Computed values

| compound | case | method | remark | result |
|---|---|---|---|---|
| amorphous Si3N4 with 4.3 NH2 and 4.3 NH per nm² | C atom (bonded to 3 H and N; one of 6 alike) of intact adsorbed ZrCp(NMe2)3, coverage 0.86 per nm² | r²SCAN on r²SCAN+rVV10 geometries | one small patch, and a learned potential made the glass; the surface is metastable, as it has a lower form; partly dissociated, with a bond stretched by over 18%; a bond of the surface opens | C Bader charge (ground state) 0.32 e; q_Bader(C) with the core hole (hole charge included) -0.75 e; core-hole-induced increase in the adsorbate's Bader electron count (overestimates CT) 0.11; peak-to-peak variation of the initial-state carbon 1s shift among like atoms 0.31 eV |
| gaseous Ru(C6H6)(cod) | name: (benzene)(1,5-cyclooctadiene)ruthenium | binary-encounter-Bethe (BEB) theory on Hartree-Fock orbitals with an ωB97M-V threshold | not checked against measurements; Hartree-Fock's electronic state may differ from DFT's | total ionisation cross section σ_ion for 8 eV electrons 0.346 Å²; total ionisation cross section σ_ion for 10 eV electrons 1.45 Å²; total ionisation cross section σ_ion for 12 eV electrons 3.42 Å²; total ionisation cross section σ_ion for 15 eV electrons 7.50 Å²; total ionisation cross section σ_ion for 20 eV electrons 15.4 Å²; total ionisation cross section σ_ion for 30 eV electrons 27.1 Å² |
| gaseous WCl(NMe2)5 | - | PBE0-D3(BJ) | - | r(W-Cl) between the central atom and the ligand 2.477 Å; r_min(W–N), centre to ligand 1.969 Å; largest W-N separation between central W and a ligand N 2.006 Å; intrinsic atomic orbital partial charge on the central tungsten 1.58 e; central-atom W charge from Bader charge analysis 2.71 e |
| clean C54-TiSi2(001) slab | O atom (bonded to H and C, and to Ti of the surface) of intact adsorbed CF3COOH, coverage 0.64 per nm² | r²SCAN ΔSCF on r²SCAN+rVV10 geometries | not checked against measurements; the thin slab distorts; the surface is metastable, as it has a lower form | O 1s BE shift (adsorbate-free surface WF added, ref. O bound to H and C in CF3COOH gas) -3.35 eV; initial-state part of the O 1s shift (relative to O bonded to H and C in gaseous CF3COOH, after adding the adsorbate-free surface's work function) -0.33 eV; final-state (screening) part of the O 1s shift (relative to O bonded to H and C in gaseous CF3COOH, after adding the adsorbate-free surface's work function) -3.02 eV |
| hydroxylated m-ZrO2(-111) with 4.5 bridging OH/nm² | reaction O-H* + MoO2Cl2 → O-MoO2Cl* + HCl at a full inhibitor layer of trimethoxy(propyl)silane (bound by Si(nPr)(OMe)3 + H* → SiC5H13O2* + CH4O; 2.3 per nm²), less one molecule per cell,, 1.33 nm² cell, gas at 10 Pa | transition-state theory on rev-vdW-DF2//r²SCAN+rVV10 | not checked against measurements; with estimated vibrations | Ea,des of the gaseous product at 400 °C (Arrhenius) 0.38 eV; 400 °C desorption rate constant of the gaseous product, as log10(k/s⁻¹) 12.4 |
| gaseous MoO2(acac) | name: (acetylacetonato)dioxomolybdenum | ωB97M-V//ωB97X-D3(BJ) | not checked against measurements | vertical IP 7.79 eV; adiabatic IE 7.26 eV; EA_v 0.99 eV |
| the gas-phase reaction SiH3(NiPr2) + H2O → SiH3(OH) + HNiPr2 | - | r²SCAN-D4//PBE0-D3(BJ) | not checked against measurements; the barrier from the reactants' complex may be much higher | Δ‡H (one step, 298 K, from separated reactants) 56.8 kJ mol⁻¹ |
| gaseous SeH | name: selenium monohydride | binary-encounter-Bethe (BEB) theory on Hartree-Fock orbitals with an ωB97M-V threshold | not checked against measurements | σ_max (total electron-impact ionization) 4.71 Å²; electron energy E_max at peak ionization cross section 56 eV |